Calculated properties

cubic BaTiO₃ (Pm3̄m) by DFT (PBE) => electron effective mass m* 0.60 m_0 [experimental value: BaTiO3 (P4mm): electron mass = 6.5 m_e (n-type)]
MgZnHgTe3 (Imm2), +2% biaxial strain in the (001) plane, other dimensions held by DFT (PBEsol) => electron effective mass m* 0.06 m_0
Ba₃SrTa₂O₉ (P3̄m1), -4.5% equibiaxial strain in (0001) by DFT (LDA) => electron effective mass m* 0.57 m_0
double perovskite MgLa₂TiO₆, +0.75% [010]/[100] shear strain by DFT (LDA) => electron effective mass m* 2.08 m_0
h-BN by TPSS => electron effective mass m* 0.52 m_0
GeSi₄C₅ (P3m1) by GFN1-xTB (tight binding) => electron effective mass m* 0.58 m_0
In₃GaSe₃S, ultrathin sheet, under an in-plane biaxial strain of -1.2% by DFT (r2SCAN) => electron effective mass m* 0.25 m_0
Ba₂ScTaO₆ (P4/mmm) by DFT (LDA) => electron effective mass m* 0.42 m_0
Pb₂HfZrO₆ (R3m), at 6 gigapascals by RPBE => electron effective mass m* 0.34 m_0
MgInAlO₄ (R3m) by RPBE => electron effective mass m* 0.32 m_0
SrGeCO (P3m1) by LAK => electron effective mass m* 0.18 m_0
SnSi₃C₄ (Amm2), +0.8% strain applied along the [100] axis by DFT (PBEsol) => electron effective mass m* 0.29 m_0